DFT results

When monoclinic Ge12 O48 Pb1 Si11 [C2, monoclinic] is calculated with DFT-r2SCAN, the cell volume per atom is 13.3 Å³/atom. We ran DFT-HSE06 on hexagonal Au3 O6 Sc2 Y1 [P6_3/mcm, hexagonal] and found that its cell volume per atom is 14.7 Å³/atom. We ran DFT-r2SCAN on ScNiGe3 [Cmmm] and found that its cell volume per atom is 16.8 Å³/atom. We ran DFT-r2SCAN on Mo3B2 [P4/mbm] and found that its cell volume per atom is 11.4 Å³/atom. We ran DFT-r2SCAN on La47Ni15InN [Cm] and found that its cell volume per atom is 30.2 Å³/atom. When hexagonal Cd1 S6 Ta3 [P6_322, hexagonal] is calculated with DFT-r2SCAN, the cell volume per atom is 19.7 Å³/atom. We ran DFT-r2SCAN on hexagonal C1 N2 Os1 Re6 [P-6m2, hexagonal] and found that its cell volume per atom is 11.7 Å³/atom. We ran DFT-r2SCAN on orthorhombic Co5 Fe3 [Cmmm, orthorhombic] and found that its cell volume per atom is 11.3 Å³/atom.